Calculated properties

1. cubic Al₂MgO₄ [Fd-3m], spinel structure, in shear on (111) along [11-2], other stresses relaxed: r2SCAN meta-GGA length of the most stretched Mg–O bond at 17.5% shear strain 1.973 angstrom, length of the most stretched Mg–O bond at 21% shear strain 1.983 angstrom, length of the most stretched Mg–O bond at 24.5% shear strain 1.997 angstrom, length of the most stretched Mg–O bond at 28% shear strain 2.015 angstrom, length of the most stretched Mg–O bond at 31.5% shear strain 2.041 angstrom